First-principles data

r2SCAN+rVV10 gives Cd<sub>6</sub>K<sub>12</sub>Te<sub>11</sub> (space group Cm) a formation energy from the elements of -0.98 eV/atom.

r2SCAN predicts that B<sub>4</sub>LuNi (space group Pbam) has a formation energy from the elements of -0.59 eV/atom.

r2SCAN predicts that N<sub>7</sub>Ti<sub>9</sub> (space group C2/m) has a formation energy from the elements of -1.77 eV/atom.

r2SCAN predicts that GaAlN2 (space group I-42d) has a formation energy from the elements of -1.13 eV/atom.

HSE06 predicts that CuInMg<sub>2</sub>O<sub>16</sub>W<sub>4</sub> (space group C2) has a formation energy from the elements of -2.09 eV/atom.

r2SCANh predicts that Ag<sub>2</sub>O<sub>11</sub>Ta<sub>4</sub> (space group R-3c) has a formation energy from the elements of -2.62 eV/atom.

r2SCAN gives hafnia (space group Pbcn) a formation energy from the elements of -3.77 eV/atom. Experimentally, HfO2 (phase not stated) has a formation enthalpy of -1113 kJ/mol (298 K).

r2SCAN predicts that CaPtSi (space group P2<sub>1</sub>3) has a formation energy from the elements of -1.07 eV/atom.

r2SCAN predicts that Al<sub>3</sub>SiZr<sub>2</sub> (space group P6<sub>3</sub>/mmc) has a formation energy from the elements of -0.54 eV/atom.

r2SCAN predicts that N<sub>2</sub>SiZr<sub>4</sub> (space group Cmcm) has a formation energy from the elements of -1.42 eV/atom.

r2SCAN predicts that Au<sub>2</sub>Co<sub>7</sub>Y<sub>3</sub> (space group Pmma) has a formation energy from the elements of -0.32 eV/atom.

r2SCAN predicts that Bi2GeTeO8 (space group P2/c) has a formation energy from the elements of -1.38 eV/atom.

HSE06+D3 gives BaIn2SiSe2S4 (space group P1) a formation energy from the elements of -1.12 eV/atom.

HSEsol gives LiBa24Sb6I29 (space group Cm) a formation energy from the elements of -1.78 eV/atom.

r2SCAN gives Gd2BiO2 (space group I4/mmm) a formation energy from the elements of -2.87 eV/atom.

r2SCAN gives InPtSc<sub>2</sub> (space group Fm-3m) a formation energy from the elements of -0.85 eV/atom.

r2SCAN+rVV10 gives B<sub>9</sub>Mg<sub>2</sub>N<sub>9</sub>Na<sub>4</sub>S<sub>6</sub>Se<sub>10</sub>Sn<sub>6</sub> (space group P-6m2) a formation energy from the elements of -1.04 eV/atom.

r2SCAN+rVV10 gives GeSbSe (space group C2/m) a formation energy from the elements of -0.09 eV/atom.

r2SCAN gives Al<sub>6</sub>La<sub>4</sub>O<sub>16</sub>Sr (space group Pm) a formation energy from the elements of -3.43 eV/atom.

r2SCAN+rVV10 gives 4H-silicon carbide (space group P6<sub>3</sub>mc) a formation energy from the elements of -0.32 eV/atom. As measured, SiC (P63mc) has a formation enthalpy of -66.6 kJ/mol (4H).

r2SCAN gives MgTi2N3 (space group C2/m) a formation energy from the elements of -1.71 eV/atom.

r2SCAN gives SrGa2O4 (space group Pnma) a formation energy from the elements of -2.36 eV/atom.

HSE06 predicts that Na3Sr2YW4Re2O24 (space group I-4) has a formation energy from the elements of -2.33 eV/atom.

r2SCAN gives Cu<sub>2</sub>MoNi<sub>4</sub>Tl (space group I-4m2) a formation energy from the elements of 0.06 eV/atom.

HSE06 predicts that Cl<sub>4</sub>CuGa (space group P-42c) has a formation energy from the elements of -1.09 eV/atom.

r2SCAN predicts that Co<sub>2</sub>FeTi (space group P4/mmm) (nonmagnetic calculation) has a formation energy from the elements of 0.12 eV/atom.

r2SCAN predicts that zinc-blende Sn<sub>0.5</sub>Si<sub>0.5</sub> has a formation energy from the elements of 0.15 eV/atom.

r2SCAN predicts that Nb<sub>4</sub>S<sub>4</sub>Ti (space group R-3m) has a formation energy from the elements of -1.06 eV/atom.

r2SCAN+rVV10 predicts that Cl<sub>2</sub>HfI<sub>2</sub> (space group Cmmm) has a formation energy from the elements of -1.50 eV/atom.

r2SCAN gives Cs<sub>4</sub>F<sub>9</sub>Gd<sub>2</sub>H<sub>3</sub>Na<sub>2</sub> (space group Pm-3m) a formation energy from the elements of -2.75 eV/atom.

r2SCAN+rVV10 gives Al<sub>6</sub>MgNiO<sub>32</sub>V<sub>8</sub> (space group R3) a formation energy from the elements of -2.61 eV/atom.

r2SCAN+rVV10 gives O<sub>4</sub>PoTe (space group P2<sub>1</sub>/c) a formation energy from the elements of -1.12 eV/atom.